Simulation summary

r²SCAN gives Co1 Mn9 N12 Zn2 [P3m1] a shear modulus of 43 GPa and a Young's modulus of 118 GPa.
QSGW with the vertex gives NaGa3(N3)N3 [Pmn21] a band gap by QSGW with the vertex of 4.41 eV and a least direct gap by QSGW with the vertex of 4.41 eV.